β-ZrF4(-111), reaction Zr* + F* + H(Me2amd)(g) → Zr(Me2amd)* + HF(g) (Me2amd = N,N'-dimethylacetamidinate) at a top Zr atom (originally bonded to 6 F), 1.80 nm² cell / HSE06-D3(BJ)//r2SCAN+rVV10 (remark: not checked against measurements) / ligand uptake energy (negative = exothermic) -0.25 eV
MnCl2(10-14), reaction Mn* + Cl* + Hhfac(g) → Mn(hfac)* + HCl(g) at a top Mn atom (originally bonded to 5 Cl), 1.58 nm² cell / rev-vdW-DF2//r2SCAN+rVV10 (remark: not checked against measurements) / ligand uptake energy (negative = exothermic) 0.38 eV